First-principles data

compound; case; functional; remark; relative enthalpy ΔH at 298 K (isolated reactants taken as zero) [kJ mol⁻¹]
intermediate along the protonolysis pathway W(NH₂)₃Cl₂(g) + NH₃(g) → W(NH₂)₄Cl(g) + HCl(g); doublet, whose only reacting bonds are the old H-N and the new W-N, off the path; r2SCAN-D4//ωB97X-D3(BJ); "not checked against measurements; strong spin-orbit coupling is left out"; 1.4
product complex of the gas-phase abstraction Rh(C2H4)2(acac) + O → Rh(CH3C(O)CHC(CH2)O)(C2H4)2 + OH; "triplet; acac: acetylacetonate"; PBE0-D3(BJ)//ωB97X-D3(BJ); not checked against measurements; -149.9
intermediate along the gas-phase ligand metathesis HfF₄ + Al(N(CH₃)₂)3 → Hf(N(CH₃)₂)F₃ + Al(N(CH₃)₂)2F; in the singlet state, with the new bonds and those yet to be cleaved; r2SCAN-D4//ωB97X-D3(BJ); not checked against measurements; -208.7
gas-phase WO₂Cl₂ + GeH₄ ligand-exchange product complex before dissociation into WH(O)₂Cl and GeH₃Cl; multiplicity: singlet; ωB97M-V//ωB97X-D3(BJ); not checked against measurements; 33.1
the product complex of the gas-phase ligand exchange CoCl2 + Al(N(CH3)2)3 → Co(N(CH3)2)Cl + Al(N(CH3)2)2Cl; quartet; PBE0-D3(BJ)//ωB97X-D3(BJ); not checked against measurements; -235.6
product complex of the gas-phase ligand exchange Ir(hfac)(CO)2 + SiH3N(CH3)2 → Ir(N(CH3)2)(CO)2 + SiH3OC(CF3)(CHC(CF3)(O)); "singlet; hfac: hexafluoroacetylacetonate"; r2SCAN-D4//ωB97X-D3(BJ); not checked against measurements; -24.2
product complex of the gas-phase protolysis Nb(N(CH3)2)5 + CH3CH(CH3)OH → Nb(CH3CH(CH3)O)(N(CH3)2)4 + HN(CH3)2; multiplicity: singlet; PBE0-D3(BJ)//ωB97X-D3(BJ); not checked against measurements; -94.3
reactant complex of the gas-phase reaction Ru(acac)2(CO) + C6H5OH → RuH(OC6H5)(acac)2(CO); "singlet; second reactant: a molecular model of a phenolic hydroxyl; surface modeled: an oxidised carbon mask, or a resist; acac: acetylacetonate"; ωB97M-V//ωB97X-D3(BJ); not checked against measurements; -87.5